Computed values

r2SCAN+rVV10 gives the (10-10) surface of CaAl2Si2-type BaMg2As2 in P-3m1 (ending in half a plane of Ba over MgAs) an outward relaxation of surface Ba atoms relative to the slab center of -0.09 Å.
r2SCAN gives the (101) BiCuOSe surface in P4/nmm (outermost layer Se, subsurface CuO) an outward relaxation of surface Se atoms relative to the slab center of 0.00 Å.
r2SCAN gives the (10-10) ZnFeIrO6 surface in P-31c (outermost layer FeO2 (out of FeIrO4), subsurface IrO2 (out of FeIrO4) and Zn2O4) an outward relaxation of surface O atoms relative to the slab center of 0.00 Å and an outward relaxation of surface Fe atoms relative to the slab center of -0.31 Å.
r2SCAN+rVV10 gives the (001) Ba5P4 surface in Cmce (outermost layer 2 Ba, subsurface P) an outward relaxation of surface Ba atoms relative to the slab center of -0.20 Å.
r2SCAN gives the (10-10) Pr2Zn6Ge3 surface in P-62m (outermost layer Ge, subsurface Pr) an outward relaxation of surface Ge atoms relative to the slab center of 0.06 Å.
r2SCAN gives the (102) AgCu2AsS4 surface in I-42m (outermost layer S, subsurface AgCu2AsS2) an outward relaxation of surface S atoms relative to the slab center of 0.17 Å.
r2SCAN predicts that the (011) surface of In(SeO3)(OH) in P-1 (ending in SeO (out of SeO2) over O, O (out of SeO2) and InO) has an outward relaxation of surface Se atoms relative to the slab center of -0.01 Å and an outward relaxation of surface O atoms relative to the slab center of -0.15 Å.
r2SCAN gives the (001) surface of ZrGeO4 in I41/a (ending in 2 O over ZrGe) an outward relaxation of surface O atoms relative to the slab center of 0.01 Å.
r2SCAN predicts that the (100) B2 PdAl surface in Pm-3m (outermost layer a half layer of Al, subsurface Pd) has an outward relaxation of surface Al atoms relative to the slab center of -0.28 Å.
r2SCAN+rVV10 predicts that the (0001) surface of Bi2AsTe in R-3m (ending in half a plane of Te over Bi) has an outward relaxation of surface Te atoms relative to the slab center of 0.04 Å.
r2SCAN+rVV10 predicts that the (10-1) Na3HoCl6 surface in P2_1/c (outermost layer Cl, subsurface Cl) has an outward relaxation of surface Cl atoms relative to the slab center of -0.09 Å.
r2SCAN predicts that the (001) Mo2N surface in Pbcn (outermost layer Mo, subsurface N) has an outward relaxation of surface Mo atoms relative to the slab center of -0.27 Å.
r2SCAN gives the (001) Na2ZrGe2O7 surface in P-1 (outermost layer NaO, subsurface GeO2) an outward relaxation of surface O atoms relative to the slab center of -0.01 Å and an outward relaxation of surface Na atoms relative to the slab center of -0.19 Å.
r2SCAN gives the (110) wurtz-stannite Li2CdSiS4 surface (outermost layer Cd, subsurface S) an outward relaxation of surface Cd atoms relative to the slab center of -0.62 Å.
r2SCAN gives the (001) Ta3N5 surface in Cmcm (outermost layer a half layer of TaN, subsurface N) an outward relaxation of surface Ta atoms relative to the slab center of -0.26 Å and an outward relaxation of surface N atoms relative to the slab center of 0.15 Å.
r2SCAN gives the (101) surface of HfTi4N4 in I4/m (ending in Ti over N and Ti) an outward relaxation of surface Ti atoms relative to the slab center of -0.21 Å.
r2SCAN+rVV10 predicts that the (001) CdZnTe2 surface in P-4m2 (outermost layer a half layer of Zn, subsurface Te) has an outward relaxation of surface Zn atoms relative to the slab center of -1.37 Å.
r2SCAN predicts that the (001) surface of LaNiGa in P21/c (ending in Ni over LaGa) has an outward relaxation of surface Ni atoms relative to the slab center of -0.17 Å.
r2SCAN predicts that the (0001) K2Sn(NH2)6 surface in R-3 (outermost layer K, subsurface 3 H) has an outward relaxation of surface K atoms relative to the slab center of -2.07 Å.
r2SCAN gives the (001) LaVO4 surface in P2_1/c (outermost layer O, subsurface 2 O) an outward relaxation of surface O atoms relative to the slab center of -0.08 Å.
r2SCAN predicts that the (01-12) Sc2O3 surface in R-3c (outermost layer O, subsurface Sc) has an outward relaxation of surface O atoms relative to the slab center of -0.09 Å.
r2SCAN predicts that the (100) surface of Bi2W2O9 in Pbcn (ending in half a plane of O over O and W) has an outward relaxation of surface O atoms relative to the slab center of 0.13 Å.
r2SCAN+rVV10 gives the (100) Te surface in C2/m (outermost layer a half layer of Te, subsurface Te and Te) an outward relaxation of surface Te atoms relative to the slab center of -0.35 Å.
r2SCAN predicts that the (001) DyFe2Ge2 surface in I4/mmm (outermost layer a half layer of Dy, subsurface Ge) has an outward relaxation of surface Dy atoms relative to the slab center of -0.37 Å.
r2SCAN gives the (001) CuAl3P2Se2 surface in P-4m2 (outermost layer a half layer of Cu, subsurface Se) an outward relaxation of surface Cu atoms relative to the slab center of -1.21 Å.
r2SCAN predicts that the (0001) Ni3Sn-type Ni3In surface (outermost layer Ni3In, subsurface Ni3In) has an outward relaxation of surface Ni atoms relative to the slab center of -0.08 Å and an outward relaxation of surface In atoms relative to the slab center of 0.21 Å.
r2SCAN gives the (100) surface plane of zeolite Li-ABW (LiAlSiO4·H2O) (outermost layer O, subsurface H2O) an outward relaxation of surface O atoms relative to the slab center of -0.01 Å.
r2SCAN+U predicts that the (01-12) rhombohedral Fe2(SO4)3 surface (outermost layer a half layer of O, subsurface O) has an outward relaxation of surface O atoms relative to the slab center of 0.10 Å.
r2SCAN gives the (010) Gd2Zn(SO4)2(TeO3)2 surface in P-1 (outermost layer O, subsurface O and OTe) an outward relaxation of surface O atoms relative to the slab center of -0.14 Å.
r2SCAN predicts that the (010) surface of Ti3O3N2 in Cmcm (ending in 2 O over 2 Ti) has an outward relaxation of surface O atoms relative to the slab center of -0.01 Å.
r2SCAN gives the (001) TeO3 surface in Pnna (outermost layer a half layer of O, subsurface Te) an outward relaxation of surface O atoms relative to the slab center of 0.47 Å.
r2SCAN predicts that the (001) Mg2Te3O8 surface in C2/c (outermost layer O, subsurface Te) has an outward relaxation of surface O atoms relative to the slab center of -0.02 Å.